second transition structure in the aqueous cleavage of the germanium-germanium bond of Ge(GeH3)(OH)2-GeH3 (a cluster model of germanium) by HF2⁻, 1 further explicit water, etchant at 1 mol/L, associative path; at this point: Ge-Ge breaks by ωB97M-V/SMD//B3LYP-D4 → Ge-Ge Wiberg bond order (bond to the leaving group) 0.08, partial charge on the central Ge from IAO population analysis 1.37 e, leaving-germanium IAO charge -0.38 e